{"formula": "gaseous RhMe", "case": "name: methylrhodium", "xc": "ωB97X-D3(BJ)", "remark": "a ground state's spin is unsure", "interatomic distance d(Rh-C) [Å]": 2.028}
{"formula": "intermediate of the gas-phase ligand exchange Rh(cod)Cp + Al(CH3)3 → Rh(CH3)(cod) + Al(CH3)2Cp", "case": "singlet, with both the old and the new bonds; cod: 1,5-cyclooctadiene", "xc": "ωB97X-D3(BJ)", "r_Rh–C (bond cleaved in the reaction) [Å]": 2.30, "rhodium-carbon bond order from Mayer analysis for the bond that the reaction breaks": 0.72, "r_Al–C (bond cleaved in the reaction) [Å]": 2.13, "aluminum-carbon bond order from Mayer analysis for the bond that the reaction breaks": 0.54, "Rh-C internuclear distance for the bond formed in going from reactants to products [Å]": 2.19, "Mayer bond order for the rhodium–carbon bond established in the course of the reaction": 0.59}
{"formula": "TS for the homogeneous vapor-phase exchange of ligands that converts Rh(CH₂CHCH₂)(CO)₂ and SiH₂Cl₂ into RhCl(CO)₂ and SiH₂ClCH₂CHCH₂", "case": "2-step reaction in the singlet state, step 1", "xc": "ωB97X-D3(BJ)", "r_Rh–C (bond cleaved in the reaction) [Å]": 2.12, "rhodium-carbon bond order from Mayer analysis for the bond that the reaction breaks": 1.96, "r_Si–Cl (bond cleaved in the reaction) [Å]": 2.18, "silicon-chlorine bond order from Mayer analysis for the bond that the reaction breaks": 0.83, "Rh-Cl internuclear distance for the bond formed in going from reactants to products [Å]": 2.45, "Mayer bond order for the rhodium–chlorine bond established in the course of the reaction": 0.47}
{"formula": "gas-phase ligand exchange Rh(acac)(cod) + Al(CH3)3 → Rh(CH3)(cod) + Al(acac)(CH3)2", "case": "acac: acetylacetonate, cod: 1,5-cyclooctadiene", "xc": "ωB97X-D3(BJ)", "new Rh–C bond length in the first product [Å]": 2.03, "Mayer's bond order for the new rhodium-carbon bond in the first-listed product": 0.95, "q_Hirshfeld(Rh) in product 1 [e]": 0.34, "length of the newly formed Al–O bond in the second product [Å]": 1.85, "Mayer bond order between the newly bonded Al and O atoms in the second product": 1.34, "charge on the aluminum centre in the second product by Hirshfeld partitioning [e]": 0.50}